First-principles data

| compound | symmetry | theory | bulk modulus [GPa] |
|---|---|---|---|
| CaPbCl4 | C2/m | r2SCAN+rVV10 | 18 |
| Gd2Pd2Cd | P4/mbm, no. 127 | DFT-r2SCAN | 85 |
| ZrNi4Ir | F-43m, no. 216 | DFT-r2SCAN | 227 |
| La2Mo2C3 | C2/m, no. 12 | DFT-r2SCAN | 134 |